Crystal, Method, Remark, Static dielectric constant
amorphous Si39Hf36Al25 oxide, DFT-r2SCAN, a learned potential made the glass, 8.39
a-Sb10Se63S27, DFT-r2SCAN, a learned potential made the glass, 10.4
a-Al0.77Hf0.23O0.677N0.625, DFT-r2SCAN, a learned potential made the glass, 13.5
a-Ge21Se43Te36, DFT-r2SCAN, a learned potential made the glass, 13.7
amorphous 32.5Y2O3–34.4TiO2–21.2HfO2–11.9ZrO2 (mol%), DFT-r2SCAN, a learned potential made the glass, 22.8
amorphous In65Ge30Ga5 oxide, DFT-r2SCAN, a learned potential made the glass, 14.4
amorphous As30Ge12S32Te26, DFT-r2SCAN, a learned potential made the glass, 13.0
amorphous 66.7In2O3-33.3ZnO (mol%), DFT-r2SCAN, a learned potential made the glass, 14.6
amorphous In37Si26Sn20Ga17 oxide, DFT-r2SCAN, a learned potential made the glass, 11.4
a-Si0.83Al0.09B0.08O0.958N0.638, DFT-r2SCAN, a learned potential made the glass, 5.74
amorphous In65Zn35 oxide, DFT-r2SCAN, a learned potential made the glass, 15.7
a-Si24Se76, DFT-r2SCAN, a learned potential made the glass, 6.22
a-SiO1.381N0.413, DFT-r2SCAN, a learned potential made the glass, 4.55
amorphous Hf58Ti29Nb8Ge5 oxide, DFT-r2SCAN, a learned potential made the glass, 20.9
amorphous Zn54In17Ga16Sn13 oxide, DFT-r2SCAN, a learned potential made the glass, 13.7
amorphous Al40Sn34In26 oxide, DFT-r2SCAN, a learned potential made the glass, 13.1
a-As16Ge15Te69, DFT-r2SCAN, a learned potential made the glass, 25.3
amorphous Zr38Al37Y25 oxynitride with 25% N, DFT-r2SCAN, a learned potential made the glass, 19.4
amorphous Hf59Si23Y18 oxide, DFT-r2SCAN, a learned potential made the glass, 14.0
amorphous 30.8Ta2O5–23.1Nb2O5–35.4TiO2–10.8ZrO2 (mol%), DFT-r2SCAN, a learned potential made the glass, 22.5
amorphous 58ZnO–31SnO2–11MgO (mol%), DFT-r2SCAN, a learned potential made the glass, 13.8
amorphous 34.4Al2O3–18.3Y2O3–29SiO2–18.3HfO2 (mol%), DFT-r2SCAN, a learned potential made the glass, 10.7
amorphous Ta52Hf48 oxide, DFT-r2SCAN, a learned potential made the glass, 19.5
amorphous 87Ta2O5–13Nb2O5 (mol%), DFT-r2SCAN, a learned potential made the glass, 21.5